First-principles data

formula	system	functional	remark	thermochemical threshold energy at 0 K [eV]
gas-phase dissociative electron attachment e⁻ + (SiMeCl2)2 → CH3SiClSiCl2CH3 + Cl⁻	parent molecule: 1,1,2,2-tetrachloro-1,2-dimethyldisilane	B2GP-PLYP-D3(BJ)//ωB97X-D3(BJ)	not checked against measurements	1.15
dissociative electron ionisation of an isolated AlCl(NH3) molecule into AlCl⁺, neutral NH3 and 2 outgoing electrons	-	ωB97M-V//ωB97X-D3(BJ)	not checked against measurements	9.71
gas-phase dissociative electron attachment e⁻ + SiMe3(SH) → SiMe2(SH) + CH3⁻	-	r2SCAN-D4//ωB97X-D3(BJ)	not checked against measurements	3.67
the gas-phase dissociative ionization e⁻ + GeCl2(NHMe2) → GeCl(NHMe2)⁺ + Cl + 2 e⁻	-	B2GP-PLYP-D3(BJ)//ωB97X-D3(BJ)	not checked against measurements	10.15
gas-phase dissociative electron attachment e⁻ + SiMe2F2 → SiMe2F⁻ + F	-	ωB97M-V//ωB97X-D3(BJ)	not checked against measurements	5.82
the gas-phase dissociative ionization e⁻ + TaHF2 → TaF2 + H⁺ + 2 e⁻	-	PBE0-D3(BJ)//ωB97X-D3(BJ)	not checked against measurements; a ground state's spin is unsure	16.70
the gas-phase dissociative electron attachment e⁻ + GeH3(iBu) → GeH2(iBu) + H⁻	-	CCSD(T)//ωB97X-D3(BJ)	not checked against measurements	2.88
gas-phase dissociative ionization e⁻ + SiMe3Cl → SiMe2Cl⁺ + CH3 + 2 e⁻	-	B2GP-PLYP-D3(BJ)//ωB97X-D3(BJ)	not checked against measurements	10.54
gas-phase dissociative ionization e⁻ + NEtMe → CH3NCHCH3⁺ + H + 2 e⁻	parent molecule: ethylmethylaminyl radical	B2GP-PLYP-D3(BJ)//ωB97X-D3(BJ)	not checked against measurements	9.88
gas-phase dissociative electron attachment e⁻ + BMe3(NH3) → BMe2(NH3) + CH3⁻	-	PBE0-D3(BJ)//ωB97X-D3(BJ)	not checked against measurements	4.04
capture of a free electron by vapor-phase AlCl(NH3) with dissociation to AlCl⁻ + NH3	-	B2GP-PLYP-D3(BJ)//ωB97X-D3(BJ)	not checked against measurements	0.34
the gas-phase dissociative electron attachment e⁻ + SeOBr → SeBr + O⁻	-	ωB97M-V//ωB97X-D3(BJ)	not checked against measurements	2.27